free-standing HfO₂ slab (parent phase: tetragonal P42/nmc, orientation: (110), cation layers: 6), H₂O adsorbed on both surfaces at 3 per 26 Å² each, indexed to lattice parameters 3.6, 3.6 and 5.2 Å
functional: r2SCAN+rVV10
remark: not checked against measurements; some molecules are loosely bound and turn easily; the bare film was held to its symmetry; sensitive to the arrangement of H
ΔIP vs. bare film (bulk VBM reference, mean of both surfaces): -2.24 eV